Formula & Symmetry & Functional & ΔH$_{f}$ [eV per atom] \\
\hline
Al$_{2}$Re$_{3}$MoB$_{4}$ & Amm2 & r2SCAN & -0.34 \\